Simulation summary

[DFT-r2SCAN] Zn5Te2SSe2 (P1, No. 1), P replacing Te (site 2 of 2), 16.7% P: a-axis lattice constant = 5.725 Å, b lattice parameter = 7.014 Å, c lattice constant = 7.040 Å, mean distance between the dopant and its 4 nearest neighbours = 2.314 Å, change in average atomic volume = -2.457 %
[DFT-HSE06] Sc2Zn(100) surface (I4/mmm, No. 139), 4.9 Å film: calculated bandgap energy = 0.00 eV
[PET-OMAD-S (machine-learned potential)] HfTi5CuTe2 (Amm2, No. 38): bulk elastic modulus = 120 GPa
[DFT-HSE06] LaAuGe, (11-20) film, about 9 Å thick (on the ordered crystal's own axes): calculated bandgap energy = 0.00 eV
[DFT-HSE06] Ta2Cr(001) surface (I4/mmm, No. 139), 9.7 Å film: calculated bandgap energy = 0.00 eV
[DFT-r2SCAN] SrNiSO2 (Cmcm, No. 63): mean S–neighbor distance (2 nearest neighbors) = 2.295 Å
[HISS] Sc4CoRu3C8 (I-42m, No. 121): volume per atom = 11.0 Å³ per atom
[DFT (LDA)] Pb3Sn2SeTe4 (I4/mmm): bulk elastic modulus = 50 GPa